Simulation summary

[HSE] Ti3Ta2NbRu6 (P4mm), neutral vacant Ta site (next to 8 Ru, 4 Ta and 2 Ti), 24 atoms/cell: density of states within about 0.4 eV of the Fermi energy = 0.236 states/eV per atom
[rMS-RPBEl] Cs2SrCdAs2 (P-4m2): V/N = 38.5 Å³/atom
[HSE] RhCu2Al3 (P4/mmm), Ge replacing Al (next to 6 Al, 4 Cu and 4 Rh), sublattice concentration 1/12: substitution energy = 1.55 eV
[GGA-PBEsol] MgNiIn (Pnma), (100) surface plane, 17.0 Å thin film: density of states within about 0.2 eV of the Fermi energy = 0.554 states/eV per atom